Task: estimate the DFT-r2SCAN result for Cs3SbF6 (R3).
Answer: average volume per atom 23.5 Å³ per atom

Task: estimate the DFT-r2SCAN result for Ga4La3Si2 (C2/m).
Answer: real part of the dielectric constant at a wavelength of 633 nm -2.4 and optical dielectric constant (imaginary part, 633 nm) 18

Task: estimate the DFT-r2SCAN result for Ga2Pt2TiHfLi2 (P-4m2).
Answer: E above hull 4 meV per atom, cohesion energy 4.78 eV atom⁻¹, crystal density 10.79 g/cc and ΔHf (incl. SOC) -0.877 eV atom⁻¹

Task: estimate the DFT-HSE06 result for Y6SeO12 (R-3).
Answer: computed band-gap energy 3.92 eV

Task: estimate the r2SCAN+rVV10 result for ZnCu2GeTe3S (Cm).
Answer: position of the reflectivity dip 610 nm and reflectivity at the bottom of the spectral dip 29 %

Task: estimate the DFT-r2SCAN result for In3AuY3Ge2 (P-62m).
Answer: incompressibility 78 GPa

Q: What does DFT-r2SCAN give for In2MgCa3 (Cmmm)?
A: The unscreened Drude plasma frequency ħω_p is 5.46 eV, the minimum unscreened plasma energy over polarizations is 5.30 eV, the plasmonic quality factor −ε1/ε2 at 633 nm is 0.25, the solar absorptance at zero transmittance is 36 %, the VLT (10 nm film) is 30 % and the average interband ε₂ between 800 and 2500 nm is 12.

Q: What does r2SCAN+U give for CrAlGaF6 (C2)?
A: The modulus of the aluminum nuclear quadrupole coupling e²Qq/h is 1.49 MHz, the highest ν_NQR(Al) is 0.442 MHz, the zz component of the Cr electric-field-gradient tensor in its principal axis system is -6.04 ×10²¹ V/m², the ηQ(Cr) is 0.52, the modulus of the chromium nuclear quadrupole coupling e²Qq/h is 21.9 MHz and the highest ν_NQR(Cr) is 11.4 MHz.

Task: estimate the r2SCAN+U result for FeTiO3 (ferrous titanate) (Cc).
Answer: electron effective mass for density of states calculations 6.5 mₑ, effective density of states in the conduction band at room temperature 4.2e+20 cm⁻³, separation between the lowest conduction band and the next one of the same spin 0.03 eV, effective mass of a hole (m*h) 24 mₑ, m*_DOS,h 33 mₑ and hole effective density of states (Nv) at room temperature 4.8e+21 cm⁻³

Task: estimate the DFT-r2SCAN result for Ni9LaSi3 (C2/m).
Answer: real part of the dielectric constant at a wavelength of 633 nm -5.5 and optical dielectric constant (imaginary part, 633 nm) 22

Task: estimate the DFT-r2SCAN result for Ti2Ni9Zn (P4/mmm).
Answer: density of electronic states at εF 0.50 per eV per atom

Q: What does DFT-r2SCAN give for Mo4VSi3 (I4/mcm)?
A: The PDOS(EF) of vanadium 3d orbitals per eV per atom of V is 0.99, the PDOS(EF) of molybdenum 4d orbitals per eV per atom of Mo is 0.71 and the PDOS(EF) of silicon 3p orbitals per eV per atom of Si is 0.064.

Q: What does DFT-r2SCAN give for RhNi2Fe (I-4m2)?
A: The formation energy from the elements is -0.09 eV atom⁻¹.

Task: estimate the DFT-r2SCAN result for Sr4TiRuO8 (Cmmm).
Answer: mean combined spin moment of each Ru atom and the polarization it induces 2 μB

Task: estimate the DFT-r2SCAN result for AgZr2Sc2 (I4/mmm).
Answer: Sc 3d PDOS per atom integrated over occupied states 1.8, occupied Sc 3d band center relative to the Fermi level -1.03 eV, Zr 4d PDOS per atom integrated over occupied states 3.2, occupied Zr 4d band center relative to the Fermi level -1.19 eV, Ag 4d PDOS per atom integrated over occupied states 9.8 and occupied Ag 4d band center relative to the Fermi level -5.20 eV

Q: What does r2SCAN+rVV10 give for C16H12MnN8 (C2/c)?
A: The elastic constant C44 is 6.2 GPa, the elastic constant C55 is 9.2 GPa, the elastic constant C66 is 2.5 GPa, the elastic constant C15 is 10.9 GPa, the elastic constant C25 is 4.3 GPa and the elastic constant C35 is 10.0 GPa.